First-principles data

## rhombohedral CsGeBr3 in R3m
revPBE+D3 results
calculated least direct gap: 1.06 eV